Simulation summary

Task: estimate the r2SCAN+rVV10 result for the reaction [C4H7O]* + Hf(NEtMe)4 → NEtMe* + [C4H7O]Hf(NEtMe)3* (Hf(NEtMe)4 = tetrakis(ethylmethylamido)hafnium) at a full inhibitor layer of butanal (bound by butanal → C4H7O* + ½ H2; 3.8 per nm²) on bare Ru(0001) (1.57 nm² cell) (remark: not checked against measurements; a product has no bond to the surface, and might desorb).
Answer: reaction energy (from the separated reactants to the adsorbed products) 0.07 eV

Q: What does rev-vdW-DF2//r2SCAN+rVV10 give for the reaction Mo(MeCp)(CO)2(NO) → O* + C8H7MoNO2* (Mo(MeCp)(CO)2(NO) = dicarbonyl(methylcyclopentadienyl)(nitrosyl)molybdenum) at a full inhibitor layer of acetylacetone (enol) (bound by Hacac → C5H7O2* + ½ H2; 3.3 per nm²) on bare Mo(110) (1.54 nm² cell) (remark: not checked against measurements; a spectator ligand has slipped on or left its metal; the inhibitors move aside, over an unknown barrier)?
A: The reaction energy (from the separated reactants to the adsorbed products) is -0.64 eV.